First-principles data

Q: What does r2SCAN on HSE06 geometries give for a substitutional Fe impurity in diamond-cubic germanium (at the measured lattice, charge -2, spin 2, about D2d symmetry, nucleus: Ge with 4 Ge at 2.45 Å, 7.99 Å from the atom with the most spin, mean of 8 alike) (remark: the isotropic part lacks core polarization)?
A: The ⁷³Ge Fermi contact hyperfine interaction is -1.38 MHz and the ⁷³Ge anisotropic hf coupling A_aniso (A∥ = A_iso + 2A_aniso) is -0.08 MHz.

Task: estimate the PBEsol on HSE06 geometries result for Au on Si's site in zinc-blende SiGe in F-43m (an ordered alloy, charge +1, spin 1, about C1 symmetry, nucleus: Ge with 3 Si at 2.38 to 2.41 Å and 1 Au at 2.49 Å, 2.49 Å from the atom with the most spin) (remark: the ground state is unsure; the isotropic part lacks core polarization).
Answer: ⁷³Ge Fermi contact hyperfine interaction -10.9 MHz and ⁷³Ge anisotropic hf coupling A_aniso (A∥ = A_iso + 2A_aniso) -4.34 MHz

Q: What does DD-PBE0 on HSE06 geometries give for Mn on Ge's site in rutile GeO2 in P42/mnm (charge -1, spin 2, about D2h symmetry, nucleus: Ge with 6 O at 1.81 to 1.92 Å, 3.45 Å from the atom with the most spin, mean of 4 alike) (remark: the isotropic part lacks core polarization)?
A: The ⁷³Ge Fermi contact hyperfine interaction is -1.87 MHz and the ⁷³Ge anisotropic hf coupling A_aniso (A∥ = A_iso + 2A_aniso) is -0.10 MHz.